Computed values

- orthorhombic BaTiO3(010) covered by LaCuO3(10-14): r²SCAN+rVV10 (remark: this method failed a lab check: work of separation) ideal work of separation 2.65 J/m^2
- Tl(0001) on MgF2(110) (rutile structure): r²SCAN+rVV10 interface spacing 2.46 angstrom
- 1L-SnS/1L-WSe2: r²SCAN+rVV10 with HSE06 band edges conduction band step from WSe2 to SnS 0.558 eV
- BAs(110) covered by Au(110): r²SCAN+rVV10 (remark: this method failed a lab check: work of separation) ideal work of separation 1.60 J/m^2
- In0.625Ga0.375P/AlAs on AlAs(001): HSE06 + spin-orbit coupling conduction band step from In0.625Ga0.375P to AlAs 0.138 eV, valence band step from AlAs to In0.625Ga0.375P 0.114 eV, theoretical E_g(In0.625Ga0.375P) 1.74 eV, theoretical E_g(AlAs) 1.99 eV
- NiSi(011)/Cu2HgSiS4(010), lattice match 2: r²SCAN+rVV10 with HSE06 band edges (remark: this method failed a lab check: a barrier's change between two metals on one substrate) barrier height Φ_Bn 0.386 eV, barrier height Φ_Bp 1.25 eV
- AlGaAs2(100) [zincblende (110)] covered by β-MoTe2(001): r²SCAN+rVV10 shortest interatomic distance across the interface 3.39 angstrom, dipole potential step across the interface -0.0524 eV
- 1L-SnO/1L-phosphorene: r²SCAN+rVV10 with HSE06 band edges (remark: this method failed a lab check: barrier for holes) valence band step from SnO to phosphorene 0.803 eV
- P-3m1 Ta2C(01-11) on C2/c LaNbO4(010): r²SCAN+rVV10 shortest interatomic distance across the interface 2.02 angstrom, dipole potential step across the interface 1.14 eV
- P63/mmc K3Sb(0001) on F-43m BeS(111)B: r²SCAN+rVV10 ideal work of separation 1.15 J/m^2, shortest interatomic distance across the interface 2.40 angstrom, dipole potential step across the interface -2.27 eV
- Pnnm CaBr2(010) on P-3m1 MgAl2C2(10-11): r²SCAN+rVV10 with HSE06 band edges valence band step from MgAl2C2 to CaBr2 -3.30 eV, conduction band step from MgAl2C2 to CaBr2 0.0575 eV
- Pd7Se4(010) covered by Pt(100), lattice match 2: r²SCAN+rVV10 ideal work of separation 2.72 J/m^2, shortest interatomic distance across the interface 2.49 angstrom, work function of Pt minus that of Pd7Se4 0.894 eV
- Fm-3m LaSe(100) on Pnma GeS(100): r²SCAN+rVV10 shortest interatomic distance across the interface 2.88 angstrom, dipole potential step across the interface -1.40 eV
- I41/amd YSi2(001) on Fm-3m Au(100), fit 3: r²SCAN+rVV10 ideal work of separation 3.05 J/m^2, shortest interatomic distance across the interface 2.44 angstrom, work function of YSi2 minus that of Au -0.548 eV
- monoclinic strontium orthosilicate: DFT-r2SCAN formation energy per atom -3.30 eV/atom [lab value: formation enthalpy -2329 kJ/mol (monoclinic)]
- LaSF(101) covered by SrHCl(001), lattice match 3: r²SCAN+rVV10 ideal work of separation 0.811 J/m^2, shortest interatomic distance across the interface 2.86 angstrom, dipole potential step across the interface -0.633 eV